{"formula": "dissociative ionization of gaseous RuCl2(OH) into RuCl(OH) + Cl⁺ + 2 e⁻ by electron impact", "xc": "B2GP-PLYP-D3(BJ)//ωB97X-D3(BJ)", "remark": "not checked against measurements; a ground state's spin is unsure", "thermochemical threshold at 0 K [eV]": 15.49}
{"formula": "gas-phase ion-pair formation e⁻ + n-Si4H10 → SiH3SiHSiH2SiH3⁺ + H⁻ + e⁻", "case": "parent molecule: tetrasilane", "xc": "CCSD(T)//ωB97X-D3(BJ)", "remark": "not checked against measurements", "thermochemical threshold at 0 K [eV]": 9.64}
{"formula": "gas-phase dissociative ionization e⁻ + RhCp(CO)(CNMe) → Rh(CO)(CNMe) + Cp⁺ + 2 e⁻", "case": "CNMe: methyl isocyanide", "xc": "ωB97M-V//ωB97X-D3(BJ)", "remark": "not checked against measurements", "thermochemical threshold at 0 K [eV]": 11.70}
{"formula": "gas-phase dissociative ionization e⁻ + SiMe(NEt2) → SiMe + NEt2⁺ (rearranged) + 2 e⁻", "xc": "PBE0-D3(BJ)//ωB97X-D3(BJ)", "remark": "not checked against measurements", "thermochemical threshold at 0 K [eV]": 8.98}
{"formula": "gas-phase dissociative electron attachment e⁻ + GaH2(NEt2) → GaH(NEt2) + H⁻", "xc": "ωB97M-V//ωB97X-D3(BJ)", "remark": "not checked against measurements", "thermochemical threshold at 0 K [eV]": 2.71}
{"formula": "the gas-phase dissociative electron attachment e⁻ + NiH(acac) → Ni(acac)⁻ + H", "case": "acac: acetylacetonato", "xc": "ωB97M-V//ωB97X-D3(BJ)", "remark": "not checked against measurements", "thermochemical threshold at 0 K [eV]": 2.14}
{"formula": "the gas-phase dissociative ionization e⁻ + ZrCl(OH)3 → ZrCl(OH)2 + OH⁺ + 2 e⁻", "xc": "PBE0-D3(BJ)//ωB97X-D3(BJ)", "remark": "not checked against measurements", "thermochemical threshold at 0 K [eV]": 18.19}
{"formula": "ionizing electron–Cu(CO) collision yielding CO⁺ + Cu + 2e in the gas phase", "xc": "CCSD(T)//ωB97X-D3(BJ)", "remark": "not checked against measurements", "thermochemical threshold at 0 K [eV]": 14.43}
{"formula": "the gas-phase dissociative ionization e⁻ + RuCl2(CO) → RuCl2⁺ + CO + 2 e⁻", "xc": "CCSD(T)//ωB97X-D3(BJ)", "remark": "not checked against measurements", "thermochemical threshold at 0 K [eV]": 10.98}
{"formula": "gas-phase dissociative electron attachment e⁻ + Bi(OMe)2 → Bi(OMe)⁻ + OCH3", "xc": "B2GP-PLYP-D3(BJ)//ωB97X-D3(BJ)", "remark": "not checked against measurements", "thermochemical threshold at 0 K [eV]": 1.02}
{"formula": "SiI + O⁻ channel of DEA to gaseous SiOI", "xc": "PBE0-D3(BJ)//ωB97X-D3(BJ)", "remark": "not checked against measurements", "thermochemical threshold at 0 K [eV]": 4.15}
{"formula": "electron-induced heterolytic cleavage SrH2 → SrH⁺ + H⁻ in the gas phase", "xc": "ωB97M-V//ωB97X-D3(BJ)", "remark": "not checked against measurements", "thermochemical threshold at 0 K [eV]": 6.94}